Q: What does r2SCAN give for Sb solute atom at the [001] symmetric tilt Σ5 (310) grain boundary in face-centred cubic Cu (solute on the Cu site 2.1 Å away from the interface plane, boundary area of 0.81 nm² per solute atom) (remark: this method missed its lab check)?
A: The energy change on moving the solute from a substitutional site in bulk Cu to the segregation site is -0.38 eV.